DFT results

Na₂SnTeO₆ in #148
functional: DFT-r2SCAN
hole effective mass (harmonic mean over directions): 2.937 m_e

ordered Ge₀.₃₇₅Sn₀.₆₂₅ in #160
functional: MACE-MPA-0 (machine-learned potential)
heat of formation: 0.07 eV atom⁻¹

AlPO₄ in #82
functional: DFT-r2SCAN
remark: doubtful: two programs disagree under PBEsol
Hill-averaged Poisson ratio: 0.128
experiment: AlPO4 (α-quartz type, P3121): Poisson's ratio = 0.09 (298 K, Hill average from single-crystal constants, ultrasonic pulse)

KNa₂Au₃BiSb in #160
functional: MS2
remark: doubtful: it includes the strain energy of another functional's geometry
heat of formation: -0.34 eV atom⁻¹

LaAlF₆ in #225
functional: DFT-PBEsol
atomic volume: 17.6 A^3/atom

ordered AlP₀.₂₅Sb₀.₇₅ in #121, keeping the Al₄AsSb₃ lattice
functional: MACE-MPA-0 (machine-learned potential)
remark: without LO-TO splitting
highest phonon wavenumber at q = 0 (without LO–TO splitting): 338 cm⁻¹

K2NaTa3O9 in P-3m1
functional: HISS+SOC
calculated energy band gap: 4.31 eV

Fe₄Pd₅ in #139
functional: EAM (force field)
atomic volume: 13.4 A^3/atom